Crystal; Symmetry; System; Theory; Remark; Result
Ti5Si3; P63/mcm; Sn migration by the interstitial mechanism; optB86b-vdW on r2SCAN geometries; "not checked against measurements; a structure wasn't relaxed in its final electronic state"; "Em along [001] 2.83 eV; upper-bound activation energy for migration in three dimensions 5.57 eV; solution energy at the highest saddle point, relative to bulk Sn 3.70 eV; relative energy of the true interstitial configuration, referenced to the most stable configuration with the atom on a host site 1.16 eV; Em for the direct interstitial mechanism, solute never residing on a host site 1.66 eV"
monoclinic hafnium dioxide; -; Al-H pair (Al_Hf–H_i), charge -1, spin 1/2, about C1 symmetry, nucleus: H with 1 O at 0.97 Å and 1 Hf at 2.56 Å, part of the defect, 2.56 Å from the atom with the most spin; HSE06; this charge is never the stable one; "smallest-magnitude principal value of the ¹H hyperfine tensor 0.02 MHz; intermediate-magnitude principal value of the ¹H hyperfine tensor 0.70 MHz; ¹H HFC Azz (principal value of largest magnitude) 6.12 MHz"
gaseous In(NEtMe)2; -; name: bis(ethylmethylamido)indium; binary-encounter-Bethe (BEB) theory on Hartree-Fock orbitals with an ωB97M-V threshold; "not checked against measurements; its ionization threshold is unsure"; "total electron-impact ionization cross section at 8 eV 0.174 Å²; total electron-impact ionization cross section at 10 eV 0.843 Å²; total electron-impact ionization cross section at 12 eV 1.80 Å²; total electron-impact ionization cross section at 15 eV 3.90 Å²; total electron-impact ionization cross section at 20 eV 9.04 Å²; total electron-impact ionization cross section at 30 eV 16.7 Å²"
NHN adsorbed on the Pt (111) facet; -; -; rev-vdW-DF2; -; "shortest N–Pt bond length between adsorbate and surface 1.97 Å; d(N–N) in the adsorbate 1.24 Å; d(N–H) in the adsorbate 1.03 Å"
Lu-doped m-ZrO2 (P21/c), 6.25 cat% Lu, with 1.56% compensating O vacancies; -; coherent with the (001) plane of the polar phase at +2% biaxial strain, in its own most stable orientation, one SQS supercell (Zr30Lu2O63); PBEsol; not checked against measurements; "⟨ε^S⟩, static relative permittivity 20.1; static permittivity normal to the film at fixed strain, with its long axis in the film's plane and its twofold axis in the film's plane 22.6; ε∞ (mean) 5.20; smallest eigenvalue of the static εr tensor at zero strain change 17.1; intermediate principal static κ at fixed strain 20.5; maximum principal value of the clamped static dielectric tensor (constant strain) 22.6"
InGaZnO4 (amorphous, low density, 5.24 g/cm³); -; O atom (bonded to 2 In and 1 Zn at 1.99 to 2.11 Å), defect-free, melt-quenched sample 3; r2SCAN with semicore states; "such values missed their lab check; a learned potential made the glass"; C_Q(¹⁷O) 3.39 MHz
Ru(C2H5)Cp(CO) adsorbed on Ru(10-11); -; -; optB88-vdW//rev-vdW-DF2; "the same calculation in rev-vdW-DF2 missed its lab check; a bond is so stretched that an adsorbate may be little more than its pieces"; ΔE_form (ref. Ru(s), CH4(g), H2O(g), H2(g)) 5.89 eV
cubic NiAl (nickel monoaluminide); Pm-3m; interstitial H, at 1 bar H2, assuming no compound formation; PBEsol on rescaled r2SCAN geometries; not checked against measurements; "base-10 logarithm of the solid solubility of hydrogen at 100 °C in atoms per matrix atom -10.5; base-10 logarithm of the solid solubility of hydrogen at 400 °C in atoms per matrix atom -7.2; base-10 logarithm of the solid solubility of hydrogen at 800 °C in atoms per matrix atom -5.7"
clean Cu(111); -; inhibitor layer of trichloro(propyl)silane (bound by Si(nPr)Cl3 → SiC3H7Cl2* + Cl*), inhibitor coverage 0.7 nm⁻² (molecules), 1.48 nm² cell; r2SCAN+rVV10; -; "van der Waals footprint of the molecules as a fraction of the surface area 0.36; diameter of the largest gap in the layer 6.8 Å; mean z_top of the molecules above the surface 5.0 Å"
gaseous Ni(OH)(Me-amd); -; name: (N,N'-dimethylacetamidinato)(hydroxo)nickel; PBE0-D3(BJ)//ωB97X-D3(BJ); "not checked against measurements; the double hybrid and the other functionals disagree"; "vertical electron affinity 0.41 eV; EA_ad 0.78 eV; anion VDE 1.12 eV"
dangling bond of N3≡Ga• type near the SiO2 interface with both polar faces of GaN; -; 0.7 Å into the GaN from interface 1, the Ga face, (0001), of GaN against SiO2, total charge +1, reaction: Ga-H + H on an anion → bare Ga + H2; HSE06; "one path at one site in one model; an end point may not be fully relaxed; the end is hardly a minimum; not checked against measurements"; final-state energy minus the summed energies of the lone neutral dangling bond, gas-phase H2 and a hole at the GaN valence band edge -3.00 eV
t-phase ZrO2 (space group P42/nmc) with 6.25 cation% Ce; -; coherent with the (111) plane of the polar phase at -3% biaxial strain, in its own most stable orientation, one SQS supercell (Zr30Ce2O64); LDA; "the same calculation in r2SCAN+rVV10 missed its lab check; the tetragonal cell is distorted, and is tetragonal only on average"; "⟨ε^S⟩, static relative permittivity 29.0; out-of-plane static dielectric constant (constant strain, fourfold axis ~55° from the surface normal) 30.2; smallest eigenvalue of the static εr tensor at zero strain change 18.8; intermediate principal static κ at fixed strain 32.8; maximum principal value of the clamped static dielectric tensor (constant strain) 35.3"